Calculated properties

InGaZnO4 in the amorphous state, O atom (neighbours Zn at 2.02 Å (which has 4 O), In at 2.11 Å (5 O), In at 2.12 Å (5 O), In at 2.27 Å (5 O); 2.54 Å from the defect) at an O vacancy (charge +2; the missing O was bonded to 3 In; nearest metals In at 2.1 Å, In at 2.2 Å, In at 2.2 Å, Zn at 3.0 Å and In at 3.2 Å) by HSE06 on r2SCAN geometries (remark: such values missed their lab check; a learned potential made the glass) -> quadrupole coupling C_Q of ¹⁷O 2.82 MHz, field-gradient asymmetry η 0.66